## amorphous Ge15P10Se40Te35
r²SCAN+rVV10 results
remark: a learned potential made the glass
zero-frequency dielectric constant: 17.6

## non-crystalline SiCaON (27.2 at.% Si, 14 at.% Ca, 39.4 at.% O and 19.4 at.% N)
r2SCAN meta-GGA results
remark: a learned potential made the glass
zero-frequency dielectric constant: 8.692

## non-crystalline tantalum barium hafnium oxide (Ta0.75Ba0.17Hf0.08O2.205)
r2SCAN meta-GGA results
remark: a learned potential made the glass
zero-frequency dielectric constant: 18.149

## amorphous Al52B39Si9 oxynitride with 43% N
r2SCAN meta-GGA results
remark: a learned potential made the glass
zero-frequency dielectric constant: 7.851